{"formula": "Ca2I3Br", "sg": "C2/m", "xc": "PET-OMat-S (machine-learned potential)", "formation enthalpy [eV atom⁻¹]": -1.84}